Crystal & Symmetry & Functional & Remark & Magnetization M [μ_B/atom] \\
\hline
Sr$_3$AlHO$_4$ & I4/mcm, #140 & r2SCAN meta-GGA & - & 0.00 \\
HgZn15Ta8N24 & P1 & r²SCANh & - & 0.00 \\
Sc$_5$Se$_4$S & R-3m, #166 & r2SCAN meta-GGA & - & 0.00 \\
Fe$_3$Al$_4$ & I4/mmm, #139 & r2SCAN meta-GGA & the magnetic order is undecided & 0.59 \\